{"formula": "bond scission of adsorbed CH₃NHC that gives CH₂NHC* and H* on ruthenium (101̄1)", "xc": "RPBE//rev-vdW-DF2", "remark": "not checked against measurements", "reaction energy for separately adsorbed reactants and products [eV]": 0.25}
{"formula": "bare (100) face of TiN", "case": "reaction SiH2I2 → SiH2I* + I* at a full inhibitor layer of aniline (bound by aniline → C6H6N* + ½ H2; 4.5 per nm²), less one molecule per cell,, 1.78 nm² cell", "xc": "r2SCAN+rVV10", "remark": "not checked against measurements", "E(adsorbed products) − E(separated reactants) [eV]": -0.72}
{"formula": "breakdown of CC(C)O already adsorbed on molybdenum (321) into CCO* and adsorbed C", "xc": "r2SCAN+rVV10//rev-vdW-DF2", "remark": "not checked against measurements", "reaction energy for separately adsorbed reactants and products [eV]": -0.33}
{"formula": "bond scission of adsorbed SiHCl that gives SiH* and Cl* on cobalt (0001)", "xc": "r2SCAN+rVV10//rev-vdW-DF2", "remark": "not checked against measurements", "reaction energy for separately adsorbed reactants and products [eV]": -0.58}
{"formula": "clean W(110)", "case": "reaction [C7H5O]* + Hf(NMe2)4 → NMe2* + [C7H5O]Hf(NMe2)3* (Hf(NMe2)4 = tetrakis(dimethylamido)hafnium) at a full inhibitor layer of benzaldehyde (bound by benzaldehyde → C7H5O* + ½ H2; 2.0 per nm²), 1.48 nm² cell", "xc": "optB88-vdW//r2SCAN+rVV10", "remark": "not checked against measurements", "E(adsorbed products) − E(separated reactants) [eV]": -1.19}
{"formula": "the reaction Al(N(CH3)2)(C2H5)* → Al(N(CH3)2)* + C2H5* on Al-terminated Al3Ti(110)", "xc": "rev-vdW-DF2", "remark": "this method puts whole depositions too far uphill", "reaction energy for separately adsorbed reactants and products [eV]": 0.90}
{"formula": "PH₂* ⟶ PH* + H* dissociation on the mixed Ru/Si-terminated (110) facet of RuSi (CsCl type)", "xc": "r2SCAN+rVV10//rev-vdW-DF2", "remark": "not checked against measurements", "reaction energy for separately adsorbed reactants and products [eV]": 0.27}
{"formula": "the reaction H2O* + I* → HI* + OH* on Al-terminated θ-CuAl2(001)", "xc": "optB88-vdW//rev-vdW-DF2", "remark": "not checked against measurements", "reaction energy for separately adsorbed reactants and products [eV]": 0.42}
{"formula": "splitting of chemisorbed SiF₃I into adsorbed SiF₃ and an iodine adatom on Si-terminated Mo₃Si(110)", "xc": "rev-vdW-DF2", "remark": "not checked against measurements", "reaction energy for separately adsorbed reactants and products [eV]": -1.11}
{"formula": "decomposition of adsorbed CH₃CH(CH₃)NCHCH to adsorbed CH₃CH(CH₃)N and adsorbed C₂H₂ on Ni/Si-terminated NiSi(111)", "xc": "RPBE//rev-vdW-DF2", "remark": "not checked against measurements", "reaction energy for separately adsorbed reactants and products [eV]": -0.02}
{"formula": "elementary step H₂* + I* → HI* + H* on TaSi₂(101̄2) with Si termination", "xc": "RPBE//rev-vdW-DF2", "remark": "not checked against measurements; the surface itself rearranges", "reaction energy for separately adsorbed reactants and products [eV]": 0.81}
{"formula": "Si₀.₇₅Ge₀.₂₅(001)-(2×1) with H background coverage around the reaction site, fully strained to Si (−1.0%)", "case": "reaction Ge2H6(g) → GeH3* + GeH3* (dissociative adsorption) at the two atoms of one dimer (bare Ge and bare Ge), 2.36 nm² cell", "xc": "HSE06-D3(BJ)//r2SCAN+rVV10", "remark": "not checked against measurements; one random arrangement of the alloy; other bonds change too; the product isn't quite the equation's", "reaction energy relative to the separated reactants [eV]": -0.89}
{"formula": "otherwise hydrogen-covered silicon (001)-(2×1) surface", "case": "reaction Br* + H* → HBr(g) (recombinative desorption) at neighbouring atoms of two dimers in one row (Si-Br and Ge-H), 2.36 nm² cell", "xc": "RPBE//r2SCAN+rVV10", "remark": "not checked against measurements", "reaction energy to the separated products [eV]": 2.44}
{"formula": "hydroxylated m-HfO₂(1̄11) (2.3 terminal OH nm⁻², 2.3 bridging OH nm⁻²)", "case": "reaction O-H* + O-ZnEt* → (O)2Zn* + C2H6 (later ligand exchange; following O-H* + ZnEt2 → O-ZnEt* + C2H6; the grafted Zn is bonded to one O and one OH of the surface), 1.31 nm² cell", "xc": "rev-vdW-DF2//r2SCAN+rVV10", "remark": "not checked against measurements", "reaction energy to the separated products [eV]": 1.14, "energy of reaction to the separated products, best of the sites examined [eV]": 1.00, "ΔEr to the adsorbed product state, prior to desorption [eV]": 0.83, "desorption energy E_des (gaseous product) [eV]": 0.31}
{"formula": "a-Al₂O₃ (7.2 OH/nm²)", "case": "reaction butanal → C4H7O* + H* (as an enolate), 1.11 nm² cell", "xc": "ωB97M-V//r2SCAN+rVV10", "remark": "not checked against measurements; one patch of a glass that a learned potential made; the slab has a lower form", "ΔE_rxn (separated reactants → adsorbed products, surface annealed) [eV]": -0.51}
{"formula": "CH₃CCHCCH₃* dissociation to CH₃CCHCCH₂* + H* on the NiAl(110) surface exposing both Al and Ni", "xc": "rev-vdW-DF2", "remark": "not checked against measurements", "reaction energy for separately adsorbed reactants and products [eV]": -0.12}
{"formula": "organosilicate glass (SiCOH) with CH2 as a quarter of its bridges (modelled as Si32C16O48H32)", "case": "reaction Si-O + H2 → Si-H + H-O of one molecule with one Si-O bond, at one 1.63 Å bond picked as typical, with the attacked Si bonded to 4 O, and the leaving O to 2 Si at an angle of 144° to the bond", "xc": "rev-vdW-DF2 on r2SCAN+rVV10 geometries", "remark": "the same calculation in r2SCAN+rVV10 missed its lab check on reaction energies; the glass is a bond-switching model", "overall reaction energy from the free gas molecule and guest-free glass to the product (negative if downhill) [eV]": 1.49}
{"formula": "amorphous Si₂N₂O (1.7 NH₂/nm², 3.4 OH/nm², 3.4 NH/nm²)", "case": "reaction O-H* + Hf(NEtMe)4 → O-Hf(NEtMe)3* + HNEtMe (Hf(NEtMe)4 = tetrakis(ethylmethylamido)hafnium), 1.18 nm² cell", "xc": "rev-vdW-DF2//r2SCAN+rVV10", "remark": "not checked against measurements; its edge-sharing tetrahedra may be unusually reactive; one patch of a glass that a learned potential made; the slab has a lower form", "E(adsorbed products) − E(separated reactants) [eV]": -2.04, "overall reaction energy, separated reactants to separated products [eV]": -1.38, "net reaction energy with reactants and products at infinite separation and the surface annealed [eV]": -1.56, "desorption energy E_des of the gas-phase product [eV]": 0.66}
{"formula": "reaction MoBr4* + SiCl3* → MoBr3* + SiBrCl3* on Mo/Si-terminated tetragonal MoSi2(110)", "xc": "rev-vdW-DF2", "remark": "this method puts whole depositions too far uphill", "reaction energy for separately adsorbed reactants and products [eV]": 0.81}
{"formula": "splitting of chemisorbed AlH₂Cl into adsorbed AlHCl and a hydrogen adatom on Al-terminated Al₃Ta(110)", "xc": "optB88-vdW//rev-vdW-DF2", "remark": "this method puts whole depositions too far uphill", "reaction energy for separately adsorbed reactants and products [eV]": 0.72}
{"formula": "decomposition of adsorbed SiHCH₂CHCH₂ to adsorbed CH₂CHCH₂ and adsorbed SiH on Co/Si-terminated CoSi(100)", "xc": "r2SCAN+rVV10//rev-vdW-DF2", "remark": "not checked against measurements; the slab's lower magnetic state isn't used", "reaction energy for separately adsorbed reactants and products [eV]": 0.37}
{"formula": "hydroxylated wurtzite ZnO(0001) (5.6 bridging OH nm⁻²)", "case": "reaction O-H* + ZnEt2 → O-ZnEt* + C2H6 (first ligand exchange), 1.08 nm² cell", "xc": "rev-vdW-DF2//r2SCAN+rVV10", "remark": "not checked against measurements; other bonds change too; the polar slab has an unscreened field", "reaction energy ΔE, separated reactants → separated products [eV]": -1.33, "desorption energy E_des (gaseous product) [eV]": 0.30}
{"formula": "reaction IrO(EtCp)* → Ir(EtCp)* + O* on Ir(211)", "xc": "optB88-vdW//rev-vdW-DF2", "remark": "this method puts whole depositions too far uphill", "reaction energy for separately adsorbed reactants and products [eV]": -0.93}
{"formula": "decomposition of adsorbed SiBr₂Cl₂ to adsorbed SiBrCl₂ and adsorbed Br on silicon-terminated TiSi(210) (indexed with b < c < a)", "xc": "RPBE//rev-vdW-DF2", "remark": "not checked against measurements", "reaction energy for separately adsorbed reactants and products [eV]": -1.40}